Simulation summary

With HSEsol, we obtain for the scandium–niobium complex (Sc(Hf)–Nb(Hf)) in monoclinic hafnium oxide (P2_1/c) (lowest-energy structure taken separately for each charge) (remark: not checked against measurements) a P_min (q = 0), lowest principal value of the elastic dipole tensor P_ij (P > 0 for expansion) of -7.2 eV, a P_2 (q = 0), elastic dipole tensor eigenvalue with P_1 ≤ P_2 ≤ P_3 (positive for expansion) of -4.7 eV and a maximum eigenvalue of the elastic dipole tensor P_ij for q = 0 (positive = expansive) of -3.7 eV.
Calculations on vacancy-mediated tantalum diffusion on the tungsten sublattice in α-tungsten (path: the lowest for long-range travel) with RPBE (remark: the same calculation in PBEsol missed its lab check) yield a lowest eigenvalue of the saddle-point elastic dipole tensor relative to the orientation-averaged ground state (positive for lattice expansion) of -4.4 eV, a ΔP_2 (ΔP_1 ≤ ΔP_2 ≤ ΔP_3), principal values of the saddle-point elastic dipole minus the orientation-averaged ground-state dipole, positive = expansive of 4.1 eV and a largest principal value of the saddle-point elastic dipole tensor relative to the orientationally averaged ground-state dipole tensor (positive for lattice expansion) of 5.0 eV.
With PBEsol on r2SCAN geometries, we obtain for vanadium on the aluminum site in AuAl2 (purple plague) (Fm-3m) (remark: not checked against measurements) a solution energy of V relative to bulk V and bulk Al of 1.69 eV.
With HSE06 + transition-state theory with r2SCAN prefactors, we obtain for interstitial H in non-crystalline Ga-Zn oxide of metal ratio Ga:Zn = 1:1 (number of atoms: 162, sample index: 7) (remark: a learned potential made the glass; the activation energy is too high, to judge by measurements) a log₁₀(D / cm² s⁻¹) at 100 °C for E_F = E_CBM, including trapping at q = -1 of -17.3, a log₁₀(D / cm² s⁻¹) at 200 °C for E_F = E_CBM, including trapping at q = -1 of -14.1, a log₁₀(D / cm² s⁻¹) at 300 °C for E_F = E_CBM, including trapping at q = -1 of -12.0 and a log₁₀(D / cm² s⁻¹) at 400 °C for E_F = E_CBM, including trapping at q = -1 of -10.6.
With PBEsol ΔSCF on r2SCAN+rVV10 geometries, we obtain for a C atom (in C7H18NSi, which has no bond to the surface; bonded to 2 H and 2 C; one of 2 alike) of reacted trimethyl(pyrrolidino)silane (turned into C7H18NSi (with H from the slab, with no bond to the surface)) on OH-terminated anatase TiO2(001) (4.7 terminal OH nm⁻²) (adsorbate coverage of 0.78 per nm²) (remark: not checked against measurements; the real surface's full reconstruction is left out; other products may be lower) a core-level C 1s binding-energy shift (relative to C bonded to 2 H and 2 C in gaseous SiMe3(NC4H8)) of 0.45 eV.
Calculations on the hydrogen–chlorine complex (H(i)–Cl(Se)) in zinc-blende ZnSe (lowest-energy structure taken separately for each charge) with hybrid DFT (HSE06) (remark: not checked against measurements) yield a ΔE_f (q = 0) at a hydrostatic volume change ΔV/V_0 = -1.5% of 29 meV, a ΔE_f (q = 0) at a hydrostatic volume change ΔV/V_0 = +1.5% of -32 meV, a strain-induced change in formation energy of the defect in charge state 0, most favourable orientation, (001) biaxial strain of -2% of -105 meV, a strain-induced change in formation energy of the defect in charge state 0, most favourable orientation, (001) biaxial strain of +2% of -98 meV, a change in defect formation energy at -1% strain under uniaxial stress along [110] for charge state 0, most favorable orientation of -53 meV and a change in defect formation energy at +1% strain under uniaxial stress along [110] for charge state 0, most favorable orientation of -29 meV.
With DFT (r2SCAN), we obtain for Ba-doped antipolar orthorhombic Pbca Hf0.25Zr0.75O2 with 6.25% Ba on the cation sites and 3.12% charge-compensating O vacancies on the O sites (relaxed lattice parameters and positions (zero stress), one Zr23Hf7Ba2O62 SQS, no configurational averaging) (remark: not checked against measurements) a ΔE relative to the polar Pca2_1 phase of -21.0 meV per formula unit.
With DD-PBE0 on HSE06 geometries, we obtain for the tin–manganese complex (Sn(Ga)–Mn(Ga)) in hexagonal gallium nitride (charge +1, spin 2, about C1 symmetry, nucleus: Sn with 4 N at 2.02 to 2.05 Å, part of the defect, 3.27 Å from the atom with the most spin) (remark: the isotropic part lacks core polarization) a ¹¹⁹Sn isotropic hyperfine parameter of -36.5 MHz and an A_dip(¹¹⁹Sn) (A∥ = A_iso + 2A_dip) of -1.76 MHz.
Calculations on the band of the bend of OH bonded to two Al (the 3rd highest in wavenumber of 4 such; one mode per cell) at the reacting site after the step O-H* + Si(nPr)Cl3 → O-Si(nPr)Cl2* + HCl on hydroxyl-covered (0001) face of alpha-Al2O3 with 15.3 bridged OH groups/nm² (1.4 nm² supercell) with DFT (PBEsol) (remark: such values missed their lab check in r2SCAN+rVV10; the product may have lower forms) yield an ω_harm of 821 cm⁻¹.
With r2SCAN+rVV10 on rev-vdW-DF2 geometries, we obtain for an ordered monolayer of the amine C6H7N (R-NH2 → RNH2*, R = phenyl) on clean Cu(100) (surface density 5.26 molecules per nm², 2 in each cell) (remark: not checked against measurements; not every molecule is bonded to the surface) a reaction energy per molecule relative to the uncoated surface and gas-phase molecules (negative = favorable) of -0.91 eV.
With r2SCAN-D4/SMD//B3LYP-D4, we obtain for Ge–Ge scission by HF in aqueous media (germanium modeled as the Ge(GeH3)(OH)2–GeH3 cluster) (associative pathway, 6 additional explicit waters, etchant concentration 1 mol/L) (remark: this method missed its lab check; ωB97M-V's barriers for Ge and SiGe are far above those from measured etch rates) a Gibbs free energy barrier at 25 °C (largest rise from the reactants or any preceding minimum) of 118.2 kJ/mol and a per-bond log10 TST rate (rate in s⁻¹) for 1 M etchant at T = 25 °C of -7.9.
Calculations on Si on Al's site next to a vacancy of La in rhombohedral LaAlO3 (R-3c) (in its lowest form at each charge) with HSEsol (remark: rough, as the host's stress is far from linear; its two charges lie on unlike sites or axes; not checked against measurements) yield a shift per unit pressure of the (-1/-2) defect level measured from the valence band edge, E_T − E_V of -3 meV/GPa and a rate of change with pressure of E_C − E_T for the (-1/-2) level of -8 meV/GPa.